Simulation summary

Ba3O8Ti2V (space group P-3m1) by r2SCAN+U → m_h* (ab plane) 5.8 m0
C13H18O2S5 (space group C2/c) by r2SCAN+rVV10 → hole effective mass along c 2.6 m0, hole effective mass along the b axis 10 m0